Simulation summary

1. 4H-SiC (P63mc) with S on 6.25% of the C sites (3.0×10²¹ cm⁻³), periodic array of neutral dopants, site beside 4 Si (hexagonal), at the undoped r2SCAN lattice, site symmetry 3m, no spin-orbit coupling: r2SCAN meta-GGA (remark: not checked against measurements; the structure may be peculiar to so small a cell; another form is close in energy, and other methods may prefer it; the conduction band edge is ill-defined) ΔE of the fourth-lowest split CBM level relative to the undoped CBM 0.320 eV, percentage spectral weight of the fourth-lowest split CBM level 24 %
2. WCl5* → WCl4* + Cl* step on Si-terminated t-WSi2(112) at a N(CH3)2 precoverage of 3.2 nm⁻², 1.24 nm² surface supercell: optB88-vdW//rev-vdW-DF2 (remark: the same calculation in rev-vdW-DF2 missed its lab check on clean surfaces' barriers; only an estimate, as no saddle converged) activation energy from the adsorbed reactant 0.14 eV, E_a,app (from the gas-phase reactant) -1.92 eV, change in transition-state energy from the clean surface, with both energies relative to the gas 0.88 eV
3. GaP, nitrogen-vacancy pair (N(P)–V(Ga)), charge -2, spin 1/2, about C1 symmetry, nucleus: P with 4 Ga at 2.36 to 2.41 Å, 7.45 Å from the atom with the most spin: r²SCAN on HSE06 geometries (remark: the isotropic part lacks core polarization) isotropic hfcc a(³¹P) 39.7 MHz, ³¹P dipolar HFC A_dip (A∥ = A_iso + 2A_dip) 13.3 MHz
4. gaseous Sb4, name: tetraantimony: binary-encounter-Bethe (BEB) theory on G0W0 levels//ωB97X-D3(BJ) (remark: this method missed its lab check) maximum total EI cross section 22.6 Å²
5. 16-formula-unit rock-salt MgO cell with 2 Y on the Mg sublattice and 1 empty Mg site, stress-free C2 structure, lowest-energy arrangement identified: DFT (PBEsol) (remark: not checked against measurements) ω_min of the optical phonons at Γ (31-atom cell, nonanalytic term excluded) 141 cm-1, highest Γ-point optical phonon frequency (31-atom cell, without LO-TO splitting) 644 cm-1
6. slab model of the tetragonal ZrO2 (101) surface (P42/nmc, free-standing, 6 cation layers), orientation given for a 3.6 × 3.6 × 5.2 Å bulk cell, uncapped, lutetium doping in the second cation plane, 2 Lu in place of Zr with 1 oxygen vacancy per 45 Å² cell: PBEsol on r²SCAN+rVV10 geometries (remark: the same calculation in r2SCAN+rVV10 missed its lab check; the doped film is only metastable with the dopants in the middle) Lu dopant segregation energy referenced to the mid-film position, negative for favorable segregation -0.417 eV per Lu
7. amorphous In-Ga-Zn oxide (In:Ga:Zn = 2:3:1), O atom (neighbours Ga at 1.81 Å (which has 4 O), Ga at 1.86 Å (4 O), In at 2.12 Å (6 O); 2.06 Å from the defect) at an O vacancy (charge +2; the missing O was bonded to 1 In and 2 Ga; nearest metals Ga at 2.3 Å, Ga at 2.4 Å, In at 2.6 Å, Zn at 2.8 Å and Ga at 3.1 Å), 1 eV broadening, energy scale calibrated to ZnO's measured peak: r²SCAN with half a core hole (remark: such values missed their lab check; a learned potential made the glass; includes a lasting rearrangement of the glass) oxygen K-edge XAS onset (0.25 Mb cross-section threshold) 532.96 eV, E_centroid (O K-edge XAS, 528–548 eV) 539.19 eV, O K-edge XANES peak energy (peak 1 of 3) 535.5 eV, photon energy of O K-edge absorption peak 2 of 3 540.0 eV, O K-edge XAS peak energy E_peak (3rd of 3) 543.9 eV
8. AlN, titanium-zinc pair (Ti(Al)–Zn(Al)), charge +1, spin 1/2, about Cs symmetry, nucleus: Ti with 4 N at 1.89 to 1.93 Å, part of the defect, 4.95 Å from the atom with the most spin: HSE06 hybrid DFT (remark: transition-metal guests' couplings missed their lab check) smallest-magnitude principal value of the ⁴⁷Ti hyperfine tensor -1.83 MHz, principal value of A(⁴⁷Ti) with the second-largest magnitude -1.96 MHz, largest-magnitude principal value of the ⁴⁷Ti hyperfine tensor -2.50 MHz, a_iso^core(⁴⁷Ti) 0.05 MHz
9. SiO2/Si0.75Ge0.25(001) strained to Si, Si atom (bonded to 3 Si at 2.35 to 2.54 Å; 2.1 Å from the defect's centre; 6.2 Å into the Si0.75Ge0.25 from the interface) at a Ge vacancy (charge 0; 7.7 Å into the Si0.75Ge0.25 from the interface) in a stack: PBEsol ΔSCF on HSE06 geometries (remark: atoms' shifts narrowly missed their lab check; one small model of the interface; the alloy is an ordered stand-in; the frozen core made Si's shifts 12% too large in test molecules) Si 2p core-level shift (CLS) referenced to the same atom in the defect-free cell -0.11 eV, Si 2p core-level shift in the initial-state approximation, with respect to the same atom in the absence of the defect 0.46 eV, Si 2p ΔBE, final-state part (with defect minus without, same atom) -0.57 eV
10. the gas-phase protolysis SiH2I2 + HN(CH3)2 → SiHI2N(CH3)2 + H2: PBE0-D3(BJ)//ωB97X-D3(BJ) (remark: the same calculation in ωB97M-V missed its lab check on activation energies) H(TS) − H(separated reactants) at 298 K on the singlet (S = 0) surface 97.6 kJ mol⁻¹
11. cubic Ta (space group Im-3m), substitutional In on the Ta site at the 1/2⟨111⟩ 71° mixed dislocation, Burgers vector b = 1/2⟨111⟩, ξ = ⟨111⟩, glide on (110), linear defect density of 1 per 8.5 Å: DFT (PBEsol) (remark: the same calculation in r2SCAN missed its lab check) dislocation binding energy E_b (E_b > 0 means attraction) 0.11 eV
12. zirconium impurity at the CSL Σ3 (112)[1-10] symmetric tilt boundary in face-centred cubic aluminum, Al substitutional site, 2.9 Å off the boundary plane, 1 solute/0.78 nm²: r2SCAN meta-GGA (remark: this method missed its lab check; may depend on the cell's size) ΔE_seg (bulk Al substitutional reference, negative = exothermic segregation) -0.14 eV
13. gas-phase oxidative addition Mo(EtCp)2 + CH3OH → MoH(CH3O)(EtCp)2: transition-state theory with Eckart tunneling on ωB97M-V//ωB97X-D3(BJ) (remark: this method missed its lab check on rates; needs a change of spin, so may be far slower; another path, which needs no crossing of spins, may set the rate; may be far slower at low pressure) log10 of the singlet-channel high-pressure limiting rate coefficient in cm³ molecule⁻¹ s⁻¹ at 100 °C -23.7, log10 of the singlet-channel high-pressure limiting rate coefficient in cm³ molecule⁻¹ s⁻¹ at 200 °C -22.1, log10 of the singlet-channel high-pressure limiting rate coefficient in cm³ molecule⁻¹ s⁻¹ at 300 °C -21.0, log10 of the singlet-channel high-pressure limiting rate coefficient in cm³ molecule⁻¹ s⁻¹ at 400 °C -20.2
14. aqueous cleavage of the Si-H bond of SiH-H on an edge of a ten-atom cage cut from silicon and capped with H, as on a (100) face (a cluster model of silicon) by F⁻ with NH4⁺, explicit solvation by 3 extra waters, 1 molar etchant in preassociated form, direct channel, not via an adduct: PBE0-D3(BJ)/SMD//B3LYP-D4 (remark: this method missed its lab check; the change with temperature is unreliable; a lower path may exist) base-10 logarithm of the per-bond Eyring rate in s⁻¹ at 80 °C and a pre-associated etchant concentration of 1 mol L⁻¹ -2.1
15. reaction MoCp(CO)2(NO)* + O* → MoCp(CO)(NO)* + CO2* on Mo(110) precovered with 4.6 O per nm², 1.75 nm² surface supercell: r²SCAN+rVV10//rev-vdW-DF2 (remark: the same calculation in rev-vdW-DF2 missed its lab check on clean surfaces' barriers; the barrier may be too high, as the path starts above the reactants' lowest state; the clean surface's cell may differ in width; the clean surface's value is doubtful) change in transition-state energy from the clean surface, with both energies relative to the gas 1.16 eV
16. an intermediate of the gas-phase ligand exchange Ti(N(CH3)2)2Cl2 + AlH3 → TiH(N(CH3)2)2Cl + AlH2Cl, singlet, with both the old and the new bonds: ωB97X-D3(BJ) Al-Cl bond distance (bond that forms during the reaction) 2.24 Å, Mayer bond order of the Al–Cl bond formed in the reaction 0.69
17. α-cristobalite SiO2(101) with 4.9 single silanols per nm², N atom (in C9H17N2O3Zr; bonded to 2 C and Zr; accepting an H bond from O; one of 2 alike) of the adsorbed product of the step O-Zr(C5H5)(NMe2)2* + O3 → O-Zr(C5H5)(NMe2)(NMeCH2-OOOH)* (earlier: ZrCp(NMe2)3 binds at O-H and loses NMe2 as HNMe2), coverage 0.61 per nm²: HSE06 ΔSCF on r²SCAN+rVV10 geometries (remark: not checked against measurements; the product may have lower forms) N 1s CLS relative to gas-phase ZrCp(NMe2)3 reference (N bonded to 2 C and Zr, mean over 3 atoms) 0.83 eV
18. a-InGaZnO4 (low density, 5.24 g/cc), O atom (neighbours Zn at 1.93 Å (which has 4 O), Zn at 1.95 Å (4 O), In at 2.10 Å (5 O), Zn at 2.31 Å (4 O)), undefected host, quenched structure no. 8, broadening width 1 eV, energies corrected to reproduce the experimental peak in ZnO: r²SCAN with half a core hole (remark: not checked against measurements; a learned potential made the glass) cross section at the 1st of 3 maxima in the O K-edge NEXAFS spectrum 1.35 Mb, O K-edge XAS peak cross-section (peak 2 of 3) 0.71 Mb, maximum cross-section of the 3rd of 3 peaks in the O K-edge absorption spectrum 0.58 Mb
19. protolytic elimination of CH4 from Ta(CH3)(OH)2Cl2 + H2O to form Ta(OH)3Cl2 in the gas phase: ωB97M-V//ωB97X-D3(BJ) Eckart tunnelling correction κ for the highest-energy TS at 100 °C 2.9, Eckart tunnelling correction κ for the highest-energy TS at 200 °C 1.9, Eckart tunnelling correction κ for the highest-energy TS at 300 °C 1.6, Eckart tunnelling correction κ for the highest-energy TS at 400 °C 1.4
20. monoclinic HfO2, space group P21/c, doped with yttrium (12.5% of cation sites) and containing 3.12% compensating oxygen vacancies, film constrained in plane to the (001) net of the polar phase, biaxially strained by 0%, own lowest-energy orientation, alloy modeled by one Hf28Y4O62 SQS: HSE06 on r²SCAN+rVV10 geometries (remark: not checked against measurements) total energy relative to the ferroelectric orthorhombic (Pca2_1) film -30.6 meV per formula unit
21. outward diffusion of H at the Al-terminated θ-CuAl2(001) surface, 1.4 H atoms/nm², from its most stable site up to 2.15 Å deep to that on the surface: RPBE on rescaled rev-vdW-DF2 geometries (remark: not checked against measurements) overall electronic energy barrier (w/o ZPVE) 0.37 eV
22. amorphous In-Ga-Zn-O (In:Ga:Zn = 2:1:1), Zn atom (bonded to 4 O; to 5 O without the defect; 3.19 Å from the defect) at interstitial H (charge -1; as H on metal; nearest metals In at 1.8 Å, In at 1.9 Å, Zn at 2.7 Å, Zn at 3.0 Å and In at 3.2 Å): HSE06 on r²SCAN geometries (remark: such values missed their lab check; a learned potential made the glass; usually not the lowest form at this charge) ⁶⁷Zn NMR quadrupolar coupling parameter C_Q 30.5 MHz
23. the gas-phase ligand exchange Ti(C2H5)F3 + Zn(C2H5)2 → Ti(C2H5)2F2 + Zn(C2H5)F: ωB97M-V//ωB97X-D3(BJ) (remark: not checked against measurements) Δ_rH(298 K) 89.3 kJ mol⁻¹, free enthalpy of reaction Δ_rG at 100 °C and 1 bar 90.5 kJ mol⁻¹, free enthalpy of reaction Δ_rG at 200 °C and 1 bar 90.6 kJ mol⁻¹, free enthalpy of reaction Δ_rG at 300 °C and 1 bar 90.6 kJ mol⁻¹, free enthalpy of reaction Δ_rG at 400 °C and 1 bar 90.6 kJ mol⁻¹
24. gas-phase reaction Rh(Me-amd)(C2H4)2 → Rh(Me-amd)(C2H4) + C2H4, Me-amd: N,N'-dimethylacetamidinato: a collision-limit estimate on ωB97M-V//PBE0-D3(BJ) (remark: not checked against measurements) log10 of the upper limit to the high-pressure-limit rate constant (s⁻¹) at 200 °C 2.6
25. initially bare GaAs(110), after adsorbing 8.9 O per nm², removal of one surface atom as Ga(g), 1.35 nm² cell: RPBE//r²SCAN+rVV10 (remark: not checked against measurements; a rebuilt layer, which a real surface needn't reach; an upper bound) ΔE_removal at the most favorable site found, with any ligands drawn from the surface 4.20 eV
26. gaseous Ti(NHtBu)(OMe)3, name: (tert-butylamido)trimethoxotitanium: ωB97M-V//ωB97X-D3(BJ) (remark: not checked against measurements) first vertical ionization energy 8.24 eV, IE_ad 7.37 eV, electron affinity (adiabatic) 0.56 eV, vertical photodetachment energy of the anion 1.32 eV
27. ZrHfO4 (space group Pc), lanthanum-titanium pair (La(Zr)–Ti(Hf)), polar orthorhombic phase, Hf and Zr in alternate (001) planes, charge -1, atom: O with 1 Ti at 1.85 Å, 1 Zr at 2.11 Å and 1 La at 2.25 Å, 1.9 Å from the defect: r2SCAN meta-GGA ground-state q_Bader(O) -1.23 e, change in O Bader charge relative to the perfect crystal 0.09 e
28. gas-phase dissociative ionization e⁻ + AsMe2(NHtBu) → AsMe(NHtBu) + CH3⁺ + 2 e⁻: PBE0-D3(BJ)//ωB97X-D3(BJ) (remark: not checked against measurements) 0 K thermochemical threshold energy 12.52 eV
29. bare CoSi2(111), ending in a Si-Co-Si trilayer, ordered monolayer of the thiol C8H18S (R-SH → RS* + ½ H2, R = octyl), 4.1 molecules/nm², 2 per cell: BEEF-vdW on rev-vdW-DF2 geometries (remark: not checked against measurements) average reaction energy per adsorbate (uncoated surface and gas as reference, negative = favourable) -1.53 eV, work function Φ of the uncoated substrate 5.37 eV
30. single Al adatom at a close-packed step of fcc Co(100): transition-state theory on r²SCAN+rVV10 with RPBE's prefactor (remark: this method missed its lab check on barriers; the program warned about an electronic state) per-path rate constant for adatom hopping on the terrace at 25 °C 16000 s⁻¹, per-path rate constant for adatom hopping on the terrace at 100 °C 820000 s⁻¹, per-path rate constant for adatom hopping on the terrace at 250 °C 7.3e+07 s⁻¹, per-path rate constant for adatom hopping on the terrace at 400 °C 8.9e+08 s⁻¹
31. TS2 for aqueous Si–O hydrolysis of Si(OSiH3)(OH)2-OSiH3 (SiO2 cluster model) by H2O, no further explicit waters, etchant at 1 mol/L, associative path; at this point: Si-O breaks and H transfer: B3LYP-D4/C-PCM Si(central)–O(leaving) bond length 1.958 Å, imag. freq. (abs. value) 1251 cm-1
32. a-Al2O3 on a-InGa3Zn2O8, O atom (bonded to 1 Al at 1.78 Å, 1 Ga at 1.87 Å and 1 In at 2.35 Å; bonded to the added Al; 3.9 Å into the amorphous InGa3Zn2O8 from the interface) at Al on Ga's site (charge 0; 2.1 Å into the amorphous InGa3Zn2O8 from the interface) in a stack: PBEsol ΔSCF on HSE06 geometries (remark: atoms' shifts narrowly missed their lab check; one small model of the interface) O 1s binding energy shift relative to the average inside the defect-free amorphous InGa3Zn2O8 -0.18 eV, initial-state part of ΔE_B(O 1s) w.r.t. the mean E_B of interior sites in amorphous InGa3Zn2O8 with the defect absent -0.37 eV, final-state contribution to the O 1s core-level shift relative to the mean line inside defect-free amorphous InGa3Zn2O8 0.19 eV